First-principles data

Calculations on fourfold vacancy beside La in HfO2 at Δμ(O) = −2 eV with VASP (PBEsol, Makov-Payne) yield a depth of the first electron of 1.51 eV, a relaxation energy of the first electron of 0.984 eV and a correlation energy U of 0.544 eV.
Calculations on Y₂O₃ with a vacant four-coordinated site next to tin and scandium under Δμ(O) = −2 eV conditions with VASP (PBEsol, Makov-Payne) yield a depth of the first electron of 2.60 eV, a relaxation energy of the first electron of 1.28 eV and a correlation energy U of -0.231 eV.
With VASP (PBEsol, Makov-Payne), we obtain for three-coordinated O vacancy next to the Sc dopant in ZrO₂ (Δμ(O) = −4 eV) a depth of the first electron of 0.700 eV, an optical depth of the first electron of 1.59 eV, a correlation energy U of 0.490 eV and a binding energy of 0.801 eV.